First-principles data

La7Pt28Al19Sn2 (P1, No. 1), two solute atoms near each other / optB88-vdW (remark: doubtful: it includes the strain energy of another functional's geometry) / binding energy Eb of the defect pair (negative for attraction) -1.514 eV
MgCd7Se4Te4 (P3m1, No. 156), pair in the far arrangement / DFT-r2SCAN (remark: doubtful: the cells may differ in a second way, such as a distortion that only some of them made, so their differences needn't come from the stated change) / binding energy Eb of the defect pair (negative for attraction) -0.222 eV
V9Zn2Si16 (P1, No. 1), pair in the far arrangement / DFT-HSE06 (remark: doubtful: it includes the strain energy of another functional's geometry) / binding energy Eb of the defect pair (negative for attraction) 0.236 eV
Ga6Al2P2SiSb5 (P1), close pair / DFT (LDA) (remark: doubtful: it includes the strain energy of another functional's geometry) / binding energy Eb of the defect pair (negative for attraction) 0.180 eV
Ti7VMo4Co4 (Fd-3m, No. 227), pair in the far arrangement / DFT-PBEsol (remark: doubtful) / binding energy Eb of the defect pair (negative for attraction) 0.131 eV
Au8Cu7Mo (Cmmm, No. 65), pair in the far arrangement / DFT-HSE06 (remark: doubtful: it includes the strain energy of another functional's geometry) / binding energy Eb of the defect pair (negative for attraction) -0.284 eV
ZrAl8B18 (C2/m, No. 12), two solute atoms near each other / DFT-HSE06 (remark: doubtful: it includes the strain energy of another functional's geometry) / binding energy Eb of the defect pair (negative for attraction) -0.184 eV
Li5PbNb2O8 (P2, No. 3), pair in the far arrangement / HISS (remark: doubtful: it includes the strain energy of another functional's geometry) / binding energy Eb of the defect pair (negative for attraction) -0.163 eV
Pb4Hf2Ti2SeO11 (P1), far pair / r2SCAN+rVV10 (remark: doubtful: it includes the strain energy of another functional's geometry) / binding energy Eb of the defect pair (negative for attraction) 0.432 eV
Ta5MoIr6 (Cm, No. 8), two solute atoms near each other / SevenNet-0 (machine-learned potential) / binding energy Eb of the defect pair (negative for attraction) 0.155 eV
In4Al4S7I (Cm), far pair / DFT-HSE06 (remark: doubtful: it includes the strain energy of another functional's geometry) / binding energy Eb of the defect pair (negative for attraction) 0.333 eV
In6Al5GeP10Sb2 (Cm, No. 8), two solute atoms near each other / GFN1-xTB (tight binding) (remark: doubtful: it includes the strain energy of another functional's geometry) / binding energy Eb of the defect pair (negative for attraction) 0.284 eV
Co3Ni2ZnSi9 (C2/c, No. 15), pair in the far arrangement / DFT-r2SCAN (remark: doubtful: the cell, or its vacuum, may be too small for this result) / binding energy Eb of the defect pair (negative for attraction) 0.172 eV
Ca2Hf2Ge2O9Cl (P1, No. 1), middle dopant pair / r2SCAN+D3(BJ)+SOC (remark: doubtful: it includes the strain energy of another functional's geometry) / binding energy Eb of the defect pair (negative for attraction) -2.982 eV
Ta3W3S6SbTe5 (P31m, No. 157), two solute atoms near each other / rVV10 (remark: doubtful: the cells may differ in a second way, such as a distortion that only some of them made, so their differences needn't come from the stated change) / binding energy Eb of the defect pair (negative for attraction) -0.363 eV
Ta12MoW5 (Cm, No. 8), middle dopant pair / DFT-HSE06 (remark: doubtful: it includes the strain energy of another functional's geometry) / binding energy Eb of the defect pair (negative for attraction) -0.007 eV